First-principles data

HfIr2Al3 (Pmc2_1, no. 26)
functional: DFT-r2SCAN
ε″ (interband, 3 eV): 16
ε″ (interband, 5 eV): 12

CoAuAl2 (P4/mmm, no. 123)
functional: DFT-r2SCAN
ε″ (interband, 3 eV): 15
ε″ (interband, 5 eV): 8.2

RhCu5 (C2/m, no. 12)
functional: DFT-r2SCAN
ε″ (interband, 0.5 eV): 66
ε″ (interband, 0.75 eV): 44
ε″ (interband, 1 eV): 36
ε″ (interband, 1.25 eV): 39
ε″ (interband, 1.5 eV): 37
ε″ (interband, 2 eV): 21

BiIn4SnSe8 (R3m, no. 160)
functional: r2SCAN+rVV10
ε″ (interband, 3 eV): 9.7
ε″ (interband, 5 eV): 8.9

Ag5In2Ga4 (C2/m, no. 12)
functional: DFT-r2SCAN
ε″ (interband, 0.5 eV): 111
ε″ (interband, 0.75 eV): 80
ε″ (interband, 1 eV): 70
ε″ (interband, 1.25 eV): 60
ε″ (interband, 1.5 eV): 36
ε″ (interband, 2 eV): 21

Hf2Fe2Al (Cmmm, no. 65)
functional: DFT-r2SCAN
ε″ (interband, 0.5 eV): 45
ε″ (interband, 0.75 eV): 37
ε″ (interband, 1 eV): 32
ε″ (interband, 1.25 eV): 29
ε″ (interband, 1.5 eV): 27
ε″ (interband, 2 eV): 25

Pd7Pt5 (C2/m, no. 12)
functional: DFT-r2SCAN
ε″ (interband, 3 eV): 9.3
ε″ (interband, 5 eV): 4.5

YTaAl (P4/nmm, no. 129)
functional: DFT-r2SCAN
ε″ (interband, 3 eV): 12
ε″ (interband, 5 eV): 6.5

Mg3Ag4Zn2In2 (P-3m1, no. 164)
functional: DFT-r2SCAN
ε″ (interband, 3 eV): 9.4
ε″ (interband, 5 eV): 1.8

PdPt6Al (P4/mmm, no. 123)
functional: DFT-r2SCAN
ε″ (interband, 3 eV): 12
ε″ (interband, 5 eV): 4.9

Sc2SbS (R3m)
functional: DFT-r2SCAN
ε″ (interband, 3 eV): 9.9
ε″ (interband, 5 eV): 7.1

BaPd4Au8 (I4/mmm, no. 139)
functional: DFT-r2SCAN
ε″ (interband, 0.5 eV): 81
ε″ (interband, 0.75 eV): 50
ε″ (interband, 1 eV): 30
ε″ (interband, 1.25 eV): 22
ε″ (interband, 1.5 eV): 19
ε″ (interband, 2 eV): 13

Mn5Si3-type Y5Si3
functional: DFT-r2SCAN
ε″ (interband, 3 eV): 12
ε″ (interband, 5 eV): 8.5

Ca3Ag7Al2 (R-3m, no. 166)
functional: DFT-r2SCAN
ε″ (interband, 3 eV): 3.0
ε″ (interband, 5 eV): 5.3

CaRhAs2 (Cmcm, no. 63)
functional: DFT-r2SCAN
ε″ (interband, 0.5 eV): 68
ε″ (interband, 0.75 eV): 38
ε″ (interband, 1 eV): 25
ε″ (interband, 1.25 eV): 15
ε″ (interband, 1.5 eV): 13
ε″ (interband, 2 eV): 12

Cu4AuBi (F-43m, no. 216)
functional: DFT-r2SCAN
ε″ (interband, 0.5 eV): 77
ε″ (interband, 0.75 eV): 101
ε″ (interband, 1 eV): 88
ε″ (interband, 1.25 eV): 32
ε″ (interband, 1.5 eV): 17
ε″ (interband, 2 eV): 17

SrMg5Ir2 (Immm, no. 71)
functional: DFT-r2SCAN
ε″ (interband, 0.5 eV): 52
ε″ (interband, 0.75 eV): 40
ε″ (interband, 1 eV): 31
ε″ (interband, 1.25 eV): 23
ε″ (interband, 1.5 eV): 20
ε″ (interband, 2 eV): 16

Sc4Ni2Ir (R-3m, no. 166)
functional: DFT-r2SCAN
ε″ (interband, 0.5 eV): 51
ε″ (interband, 0.75 eV): 55
ε″ (interband, 1 eV): 37
ε″ (interband, 1.25 eV): 24
ε″ (interband, 1.5 eV): 18
ε″ (interband, 2 eV): 12

NbCuZnIn (Pmmm)
functional: DFT-r2SCAN
ε″ (interband, 0.5 eV): 24
ε″ (interband, 0.75 eV): 26
ε″ (interband, 1 eV): 22
ε″ (interband, 1.25 eV): 15
ε″ (interband, 1.5 eV): 14
ε″ (interband, 2 eV): 12

Sc3Pt2Ga (P4/mmm, no. 123)
functional: DFT-r2SCAN
ε″ (interband, 3 eV): 7.2
ε″ (interband, 5 eV): 14

HfAgZn2 (Cmcm, no. 63)
functional: DFT-r2SCAN
ε″ (interband, 3 eV): 11
ε″ (interband, 5 eV): 10

Y2PdAl (P4/mmm, no. 123)
functional: DFT-r2SCAN
ε″ (interband, 0.5 eV): 62
ε″ (interband, 0.75 eV): 43
ε″ (interband, 1 eV): 35
ε″ (interband, 1.25 eV): 25
ε″ (interband, 1.5 eV): 21
ε″ (interband, 2 eV): 17

Zn3Ga7 (C2/m, no. 12)
functional: DFT-r2SCAN
ε″ (interband, 0.5 eV): 180
ε″ (interband, 0.75 eV): 101
ε″ (interband, 1 eV): 87
ε″ (interband, 1.25 eV): 63
ε″ (interband, 1.5 eV): 39
ε″ (interband, 2 eV): 16

Hf3IrN (Cmcm, no. 63)
functional: DFT-r2SCAN
ε″ (interband, 3 eV): 11
ε″ (interband, 5 eV): 10

LaPt2GaSi (P4/nmm, no. 129)
functional: DFT-r2SCAN
ε″ (interband, 3 eV): 8.9
ε″ (interband, 5 eV): 8.5

ScPt9Sn2 (P4/mmm, no. 123)
functional: DFT-r2SCAN
ε″ (interband, 3 eV): 18
ε″ (interband, 5 eV): 8.4

Nb2CrRu (Fm-3m)
functional: DFT-r2SCAN
ε″ (interband, 0.5 eV): 28
ε″ (interband, 0.75 eV): 57
ε″ (interband, 1 eV): 38
ε″ (interband, 1.25 eV): 47
ε″ (interband, 1.5 eV): 59
ε″ (interband, 2 eV): 42

Ga3Al8 (C2/m)
functional: DFT-r2SCAN
ε″ (interband, 0.5 eV): 234
ε″ (interband, 0.75 eV): 77
ε″ (interband, 1 eV): 35
ε″ (interband, 1.25 eV): 28
ε″ (interband, 1.5 eV): 46
ε″ (interband, 2 eV): 26

BaPt2SnSb (P4/nmm)
functional: DFT-r2SCAN
ε″ (interband, 3 eV): 6.9
ε″ (interband, 5 eV): 8.0

YScHf2N4 (Imma, no. 74)
functional: DFT-r2SCAN
ε″ (interband, 3 eV): 0.88
ε″ (interband, 5 eV): 4.3

Ba2Pd4BiSb3 (P-4m2, no. 115)
functional: r2SCAN+rVV10
ε″ (interband, 0.5 eV): 86
ε″ (interband, 0.75 eV): 37
ε″ (interband, 1 eV): 30
ε″ (interband, 1.25 eV): 21
ε″ (interband, 1.5 eV): 11
ε″ (interband, 2 eV): 7.1

YNi2Ga (Pmma)
functional: DFT-r2SCAN
ε″ (interband, 0.5 eV): 78
ε″ (interband, 0.75 eV): 57
ε″ (interband, 1 eV): 45
ε″ (interband, 1.25 eV): 31
ε″ (interband, 1.5 eV): 26
ε″ (interband, 2 eV): 15